Calculated properties

We ran r2SCAN + SOC + Boltzmann transport with a constant relaxation time on cubic copper ditelluride (Pa-3) (r2SCAN-relaxed structure) (remark: the same calculation in r2SCAN missed its lab check on Hall coefficients for a constant mean free path) and found that its ordinary Hall coefficient for ω<sub>cτ</sub> ≪ 1 at 295 K (R<sub>H</sub> < 0 for electrons) is 0.883 ×10⁻¹⁰ m³/C.

When O<sub>i</sub> in c-boron nitride (charge state q = 0) is calculated with PBEsol (partly with r2SCAN force constants) + T-matrix (remark: not checked against measurements; from a small supercell, whose images affect the defect strongly), the resonance frequency for phonon scattering is 6.6 THz.

We ran PBEsol + Boltzmann transport with a constant mean free path on CrB-type VB (Cmcm) (r2SCAN structure, axes c < a < b) (remark: the same calculation in r2SCAN missed its lab check) and found that its 1/(e·abs(mean R<sub>H</sub>)) at 295 K is 1.14 ×10²² cm⁻³ and its Hall-effect mobility at 295 K per nm of carrier mean free path is 4.25 cm² V⁻¹ s⁻¹.

We ran RPBE-D3//r2SCAN+rVV10 on AlMe2Cl adsorbed on amorphous SiO2 with 4.1 OH per nm² (non-dissociative adsorption, θ = 0.69 nm⁻²) (remark: the same calculation in r2SCAN+rVV10 missed its lab check; one small patch, and a learned potential made the glass; counts from the monomer, though the vapour can be largely dimers; the surface is metastable, as it has a lower form) and found that its adsorption energy, negative when adsorption is favourable is -1.27 eV.

We ran transition-state theory on optB88-vdW//r2SCAN+rVV10 on (cyclopentadienyl)tris(dimethylamido)hafnium adsorbed on a full inhibitor layer of pivalic acid (bound by tBuCOOH → C5H9O2* + ½ H2; 3.8 per nm²) on clean (0001) facet of Ru (A = 1.57 nm², P = 10 Pa) (remark: not checked against measurements; with estimated vibrations) and found that its common logarithm of the fraction of sites occupied by the intact molecule at equilibrium at 250 °C, disregarding reactions is -8.1.

We ran LAK on r2SCAN geometries on an O atom (bonded to 1 In, 1 Ga and 1 Zn; 1.86 Å from the defect) at interstitial H (charge -1; as a hydroxyl; nearest metals Ga at 2.3 Å, Zn at 2.5 Å, Zn at 2.5 Å, Zn at 2.5 Å and Ga at 2.6 Å) in a-In–Ga–Zn–O with cation ratio In:Ga:Zn = 4:2:3 (remark: such values missed their lab check; a learned potential made the glass; it may ionize in a larger cell; metals trap two of the electrons, and in HSE06 such forms are almost never as stable as charge +1) and found that its oxygen-17 quadrupolar coupling C_Q is -3.15 MHz.

We ran unimolecular rate theory on r2SCAN-D4//PBE0-D3(BJ) on gaseous Co(CO)3(NO) (10 Pa in N<sub>2</sub> diluent (100 Pa)) (remark: the same calculation in ωB97M-V missed its lab check on main-group rates; the program warned about an electronic state) and found that its decadic logarithm of the maximum total rate coefficient for single-step unimolecular decomposition in s⁻¹ at 100 °C is -7.8, its decadic logarithm of the maximum total rate coefficient for single-step unimolecular decomposition in s⁻¹ at 200 °C is -2.4, its decadic logarithm of the maximum total rate coefficient for single-step unimolecular decomposition in s⁻¹ at 300 °C is 0.6, its decadic logarithm of the maximum total rate coefficient for single-step unimolecular decomposition in s⁻¹ at 400 °C is 2.5 and its lower bound on the temperature at which the total one-step unimolecular decomposition rate reaches 0.01 s⁻¹ is 210 °C.

When the gas-phase ion-pair formation e⁻ + GeMe3(CH2Ph) → GeMe3⁺ + CH2Ph⁻ + e⁻ is calculated with r2SCAN-D4//ωB97X-D3(BJ) (remark: not checked against measurements), the thermodynamic threshold energy at 0 K is 8.25 eV.

When Li2AuIn (F-43m) is calculated with RPBE + Boltzmann transport (remark: the same calculation in r2SCAN missed its lab check; the phonons aren't converged), the electron mean free path at 295 K, ρλ/ρ<sub>ph</sub> is 8.44 nm and the electronic mean free path at 295 K, weighted by contribution to the current is 8.74 nm.

We ran HSE06 on r2SCAN geometries on a Zn atom (bonded to 4 O; 3.84 Å from the defect) at an O vacancy (charge 0; the missing O was bonded to 1 In, 1 Ga and 2 Zn; nearest metals Ga at 1.7 Å, In at 1.9 Å, Zn at 2.4 Å, Zn at 2.9 Å and Zn at 2.9 Å) in amorphous In-Ga-Zn oxide (In:Ga:Zn = 3:1:2) (remark: such values missed their lab check; a learned potential made the glass; includes a lasting rearrangement of the glass) and found that its QCC C_Q for Zn-67 is 22.9 MHz.

When HCN/Mo<sub>5</sub>Si<sub>3</sub>(110) (Si-terminated) is calculated with RPBE//rev-vdW-DF2 (remark: the same calculation in rev-vdW-DF2 missed its lab check), the surface binding energy of the adsorbate, E<sub>b</sub> (negative if bound) is -0.86 eV and the formation energy E<sub>f</sub> with respect to gaseous CH<sub>4</sub>, NH<sub>3</sub> and H<sub>2</sub> is 2.34 eV.

We ran r2SCAN on the (100) surface of PtAl2 (Fm-3m) (fluorite-type structure, 17.7 Å slab, with a stepped cut in a cell of 4.17 × 8.34 Å, on one of the slab's two faces, for the Al atom 0.70 Å below the outermost atom) and found that its net Bader charge is 1.36 e and its shortest Al-Pt interatomic distance is 2.789 Å.

We ran a collision-limit estimate on PBE0-D3(BJ) on the gas-phase reaction Hf(OH)4 → Hf(OH)3 + OH (remark: not checked against measurements) and found that its upper-bound log10 k(p→∞) at 200 °C, with k in s⁻¹ is -40.8, its upper-bound log10 k(p→∞) at 300 °C, with k in s⁻¹ is -30.8 and its upper-bound log10 k(p→∞) at 400 °C, with k in s⁻¹ is -23.8.

When N<sub>i</sub> in α-aluminum(III) oxide (charge +3, atom: Al with 6 O at 1.82 to 2.17 Å and 1 N at 2.19 Å, 2.2 Å from the defect) is calculated with HSE06 ΔSCF on r2SCAN geometries (remark: such values missed their lab check, which had only other elements; metastable, as the same atoms form a lower defect), the Al 2p XPS chemical shift relative to the defect-free host is 1.55 eV.

When an ordered alloy with C on 1 of 32 Si sites in Si (Fd-3m) (neutral Si31C cell of symmetry I-43m) is calculated with RPBE, the average lattice constant a (per host unit cell) is 5.425 Å.

When SiFI_ads → SiI_ads + F_ads on silicon-terminated TaSi<sub>2</sub>(10-12) is calculated with harmonic transition-state theory on optB88-vdW//rev-vdW-DF2 (remark: the same calculation in rev-vdW-DF2 missed its lab check on barriers; the surface itself rearranges), the lg(k<sub>fwd</sub>/s⁻¹) at 200 °C is 9.6, the lg(k<sub>fwd</sub>/s⁻¹) at 300 °C is 10.1, the lg(k<sub>fwd</sub>/s⁻¹) at 400 °C is 10.4 and the log₁₀(k_−1/s⁻¹), reverse step, per site with θ = 1 for each reacting adsorbate, T = 300 °C is 7.3.